Calculated properties

According to r2SCAN meta-GGA, La2Th3Ge5 in R-3m has a density of 7.62 g/cm³, an energy above competing phases of 73 meV/atom, a cohesive energy of 5.36 eV/atom and a states at Fermi level of 0.68 per eV per atom.
According to r2SCAN meta-GGA, a K3WAsSe3(011) slab in Pnma has a surface energy of 0.21 J/m².
At the r2SCAN meta-GGA level, a Sr2ZnSnN2(110) slab in P4mm (remark: on (110), with the saddle 0.29 eV below the gas) shows a barrier to splitting gaseous NH3 in r2SCAN of 0.00 eV.
At the r²SCAN+rVV10 level, Ca6Ga2As2Se5 in R3m shows a density of 4.12 g/cm³, an energy above competing phases of 65 meV/atom and a cohesive energy of 4.35 eV/atom.
According to HSE06 hybrid DFT, AgCd2AlO4 in I-4 has a computed band gap of 1.41 eV.
According to r2SCAN meta-GGA, the (103) surface of CaIr2Al2 in I4/mmm has a work function of 3.90 eV.
At the r2SCAN meta-GGA level, Tl31Ga(P2O7)8 in P3 (ISPIN = 1) shows a formation energy of -1.78 eV per atom.
According to r2SCAN meta-GGA, HfTi3Ge4Sb4 in Pmma has a bulk modulus of 107 GPa.
At the a search for surface states (r²SCAN+rVV10) level, NH4TlGe2Cl6 in Pc (face: (0 1 0), atoms: as cut) shows a computed part of the gap that surface states fill of 0.32 eV, a computed reach of filled surface states into the gap of 0.00 eV and a computed reach of empty surface states into the gap of 0.32 eV.
At the r2SCAN meta-GGA level, CsTa26S4 in P4/mmm shows a formation energy of -0.30 eV per atom.
According to the Bethe-Salpeter equation (on r²SCAN's bands), RbBiO2 in C2/c has a binding energy of the lowest singlet exciton by the Bethe-Salpeter equation of 0.763 eV, a height of the first bright exciton above the lowest singlet of 451 meV, a separation of the lowest singlet from the first that isn't dark of 451 meV, a total oscillator strength of the first bright exciton of 0.14 per nm³, a best-polarised oscillator strength of the first bright exciton of 0.4 per nm³ and a height of the lowest singlet exciton above the lowest triplet of 249.6 meV.
At the r2SCAN meta-GGA level, the (001) surface of HfCd in P4/mmm shows a work function of 3.83 eV.